Computed values

Crystal	Space group	Case	Method	Remark	Formation enthalpy [eV]
hexagonal GaAl<sub>2</sub>P<sub>3</sub>	P6<sub>3</sub>mc, hexagonal	neutral Va<sub>P</sub> center (next to 3 Al and 1 Ga), 36-atom cell, from the pure elements	SevenNet-0+D3(BJ) (machine-learned potential)	-	3.4
trigonal SrCaSi	P31m, trigonal	neutral Sr<sub>Ca</sub> center, 27-atom cell, from the pure elements	PBEsol+D3(BJ)	doubtful: it includes the strain energy of another functional's geometry	0.2
monoclinic CaCu<sub>12</sub>	C2/m, monoclinic	neutral C<sub>i</sub> center, 26-atom cell, Ca-rich	r2SCAN+D4	-	1.9
rhombohedral ScHf<sub>4</sub>N<sub>5</sub>	R-3m, rhombohedral	neutral Va<sub>N</sub> center (site 3 of 3), 30-atom cell, from the pure elements	r2SCAN+D3(BJ)-ATM+SOC	doubtful: it includes the strain energy of another functional's geometry	4.3
rhombohedral Sc<sub>4</sub>Zn<sub>3</sub>Si	R-3m, rhombohedral	neutral Sc<sub>Zn</sub> center (next to 8 Sc, 3 Si and 3 Zn), 32-atom cell, from the pure elements	DFT (PBEsol)	-	1.3
Hf5ZrC4N2	P3m1	neutral C vacancy (site 3 of 4), 48-atom cell, from the pure elements	rVV10	doubtful: it includes the strain energy of another functional's geometry	1.7
CsKZnSn	Ama2	neutral Zn vacancy, 32-atom cell, from the pure elements	r2SCAN+rVV10	-	0.8
LaTa2Ir2	I4/mmm	neutral La-on-Ta antisite, 25-atom cell, from the pure elements	r2SCAN meta-GGA	-	1.2
BaZrP2	R-3m	neutral Ba vacancy, 28-atom cell, from the pure elements	HSE06 hybrid DFT	doubtful: it includes the strain energy of another functional's geometry	4.3
TaW4N5	P-6m2	neutral Ta vacancy, 40-atom cell, from the pure elements	DFT (PBEsol)	-	0.7
monoclinic In<sub>3</sub>Al<sub>2</sub>Sb<sub>5</sub>	Cm, monoclinic	neutral Va<sub>Sb</sub> center (site 2 of 5), 30-atom cell, from the pure elements	r2SCAN+rVV10	doubtful: it includes the strain energy of another functional's geometry	2.6
Cs5Nb2S4Br9	Immm	neutral Nb interstitial, 40-atom cell, from the pure elements	MACE-MPA-0 (machine-learned potential)	-	-0.3